First-principles data

We ran r2SCAN+rVV10 with HSE06 band edges on a fcc Ag(100) contact on cubic KZnF3(100) (remark: this method failed a lab check: a barrier's change between two metals on one substrate) and found that its electron barrier is 2.45 eV and its hole barrier is 3.93 eV.
We ran r2SCAN with HSE06 band edges on Co2Si deposited on ZnSe(001) (remark: this method failed a lab check: a barrier's change between two contacts on one III–V crystal; this method failed a lab check: a barrier's change between two nitrides or other such compounds on Si or Ge) and found that its electron barrier is 1.43 eV and its hole barrier is 0.861 eV.
When Fm-3m Cu(100) on Fd-3m Ge(100) is calculated with r2SCAN+rVV10 with HSE06 band edges (remark: this method failed a lab check: a barrier's change between two metals on one substrate), the electron barrier is 0.632 eV and the hole barrier is 0.0394 eV. Experiment gives Cu on Ge a Schottky barrier for electrons of 0.52 eV (300 K).
We ran r2SCAN with HSE06 band edges on NiAs deposited on BeTe(110) (remark: this method failed a lab check: a barrier's change between two contacts on one III–V crystal; this method failed a lab check: a barrier's change between two nitrides or other such compounds on Si or Ge) and found that its electron barrier is 1.58 eV and its hole barrier is 0.824 eV.